tetragonal TaIr2Pd [P4/mmm, #123] | r²SCAN | wavelength (dip in reflectance): 700 nm | reflectance (dip in reflectance): 53 %
rhombohedral Y4Te3Se [R-3m, #166] | r2SCAN+rVV10 | wavelength (dip in reflectance): 440 nm | reflectance (dip in reflectance): 13 %
SrMg2ZnIn [I4mm] | r²SCAN | wavelength (dip in reflectance): 440 nm | reflectance (dip in reflectance): 49 %
tetragonal V4WMo5 [P4/mmm, #123] | r²SCAN | wavelength (dip in reflectance): 410 nm | reflectance (dip in reflectance): 55 %
orthorhombic Y2FeSi [Amm2, #38] | r²SCAN | wavelength (dip in reflectance): 670 nm | reflectance (dip in reflectance): 46 %
rhombohedral YMg2Al9 [R-3m, #166] | r²SCAN | wavelength (dip in reflectance): 610 nm | reflectance (dip in reflectance): 74 %
trigonal LaCeCu2Ge2 [P-3m1, #164] | r²SCAN | wavelength (dip in reflectance): 440 nm | reflectance (dip in reflectance): 38 %
monoclinic Sc4AsSeS2 [P2/m, #10] | r²SCAN | wavelength (dip in reflectance): 550 nm | reflectance (dip in reflectance): 20 %
orthorhombic LaNi2Al3 [Cmcm, #63] | r²SCAN | wavelength (dip in reflectance): 650 nm | reflectance (dip in reflectance): 48 %
BaPdPtZn [R3m] | r²SCAN | wavelength (dip in reflectance): 540 nm | reflectance (dip in reflectance): 41 %
cubic TaFeIrZn [F-43m, #216] | r²SCAN | wavelength (dip in reflectance): 460 nm | reflectance (dip in reflectance): 45 %
cubic CaRh3O4 [Pm-3n, #223] | r²SCAN | wavelength (dip in reflectance): 580 nm | reflectance (dip in reflectance): 25 %
orthorhombic Ca2PtSn3 [Fmmm, #69] | r²SCAN | wavelength (dip in reflectance): 420 nm | reflectance (dip in reflectance): 42 %
cubic ScTaRuRh [F-43m, #216] | r²SCAN | wavelength (dip in reflectance): 480 nm | reflectance (dip in reflectance): 43 %
monoclinic La4CoRu [P21/c, #14] | r²SCAN | wavelength (dip in reflectance): 430 nm | reflectance (dip in reflectance): 53 %
rhombohedral ZrTi3Se8 [R-3m, #166] | r2SCAN+rVV10 | wavelength (dip in reflectance): 490 nm | reflectance (dip in reflectance): 23 %